First-principles data

## rhombohedral TaHSe₂ (space group R3m)
r²SCAN+rVV10 results
electron density of states mass: 2.0 m_e
effective density of conduction states at 300 K: 6.9e+19 per cm³
distance to the next conduction band: 0.79 eV
hole mass: 0.92 m_e
hole density of states mass: 2.5 m_e
effective density of valence states at 300 K: 1e+20 per cm³